{"formula": "MgZnSe2", "sg": "P-4m2", "case": "Bi on Mg's site, an ordered alloy", "xc": "DD-RSH-CAM", "remark": "spin-orbit coupling matters here, and is left out; a lower state may be missing", "transition level above valence band (+1/0) [eV]": 2.72, "transition level below conduction band (+1/0) [eV]": 1.03, "transition level above valence band (0/-1) [eV]": 3.27, "transition level below conduction band (0/-1) [eV]": 0.48}
{"formula": "4H-SiC", "sg": "P63mc", "case": "Ga on Si's site next to interstitial F, 4H polytype, charge 0, Cs symmetry", "xc": "RPBE at r2SCAN's lattice", "bond length F-C (at the defect) [Å]": 1.480}
{"formula": "unsupported (110) thin film of I41/amd anatase TiO₂ with a thickness of 12 metal-atom layers", "case": "1 HF adsorbed on each surface per 25 Å² cell", "xc": "r2SCAN on r2SCAN+rVV10 geometries", "remark": "not checked against measurements; sensitive to the arrangement of H", "magnitude of the difference between its faces' vacuum levels [eV]": 0.01}
{"formula": "cubic Y2O3", "sg": "Ia-3", "case": "Zr on Y's site next to Zr on Y's site, in its lowest form at each charge", "xc": "HSE06", "remark": "the pair may not be bound; not checked against measurements", "transition level above valence band (+2/0) [eV]": 4.85, "pressure coefficient of the transition level's height above the valence band (+2/0) [meV/GPa]": 15, "pressure coefficient of the transition level's depth below the conduction band (+2/0) [meV/GPa]": 14}
{"formula": "tungstenite (WS₂)", "sg": "P6₃/mmc", "case": "N atom occupying a S lattice site, spin-polarized, total moment 1 μB at charge state 0 and 0 μB at charge state -1", "xc": "DD-r2SCAN", "remark": "depends on the cell's size; such values missed their lab check", "relaxation energy (charge 0, from the geometry of charge -1) [eV]": 0.02, "Huang Rhys factor (charge 0, from the geometry of charge -1)": 0.71, "effective phonon energy (charge 0, along the 0/-1 configuration coordinate) [meV]": 22, "relaxation energy (charge -1, from the geometry of charge 0) [eV]": 0.02, "Huang Rhys factor (charge -1, from the geometry of charge 0)": 0.74, "effective phonon energy (charge -1, along the 0/-1 configuration coordinate) [meV]": 23}
{"formula": "CdF2(111)", "case": "reaction Cd* + TMEDA(g) → Cd(TMEDA)* (TMEDA = tetramethylethylenediamine) at a top Cd atom (originally bonded to 7 F), 1.50 nm² cell", "xc": "rev-vdW-DF2//r2SCAN+rVV10", "remark": "not checked against measurements", "reaction energy of the ligand's uptake [eV]": -1.27}
{"formula": "reactant complex of the gas-phase ligand exchange Zr(N(CH3)2)4 + SiH2Cl2 → Zr(N(CH3)2)3Cl + SiH2ClN(CH3)2", "case": "calculated as a singlet", "xc": "r2SCAN-D4//ωB97X-D3(BJ)", "remark": "not checked against measurements", "enthalpy at 298 K relative to the separated reactants [kJ/mol]": -39.6}
{"formula": "P6_3mc InN with a substitutional Si_In concentration of 8.9×10²⁰ cm⁻³ (2.78% of In sites)", "case": "periodic dopants in charge state q = 0, undoped lattice parameters from r2SCAN", "xc": "r2SCAN", "remark": "not checked against measurements", "mean linear lattice strain if the cell were freed [%]": -0.398, "lattice strain along c if the cell were freed [%]": -0.310, "lattice strain perpendicular to c if the cell were freed [%]": -0.441, "linear lattice strain per dopant density [Å³]": -4.46}
{"formula": "ZrO₂ with the monoclinic P21/c structure and 12.5% cationic substitution by Ti", "case": "0% biaxial strain relative to the polar phase's (111) plane, lowest-energy orientation for this phase, one Zr₂₈Ti₄O₆₄ SQS cell", "xc": "PBEsol", "remark": "not checked against measurements; the monoclinic phase is strongly distorted", "energy relative to the polar Pca21 film [meV per formula unit]": 14.6}
{"formula": "CH₄ on α-cristobalite SiO₂(101) with 4.9 Si-H/nm²", "case": "intact molecule, surface coverage 0.61 nm^-2", "xc": "RPBE-D3//r2SCAN+rVV10", "remark": "not checked against measurements", "adsorption energy (negative if bound) [eV]": -0.15}
{"formula": "Si₃Ge (P-4m2) doped to a level of 3.8×10²⁰/cm³ by replacing 1.04% of its Si with P", "case": "ordered alloy, neutral dopants in periodic images, 4 Si neighbours, cell of undoped host at r2SCAN, -42m, no SOC", "xc": "LAK on r2SCAN geometries", "remark": "the same calculation in HSE06 missed its lab check; another form is close in energy, and other methods may prefer it; the sampled k-points may miss some valleys", "Fermi level above the valence band edge [eV]": 1.195, "optical effective mass of the electrons [m_e]": 0.437, "unscreened plasma energy [eV]": 1.09}
{"formula": "single Hf atom on freestanding h-BN monolayer with a 21.8° tilt grain boundary of pentagon-heptagon (5-7) pairs containing N-N bonds", "case": "in its adsorbed configuration, reached from the upper face", "xc": "r2SCAN+rVV10", "Bader charge of Hf [e]": 0.41, "Hirshfeld moment of Hf [μB]": 1.26, "net spin moment [μB]": 2, "shortest Hf-N distance [Å]": 2.50, "shortest Hf-B distance [Å]": 2.52}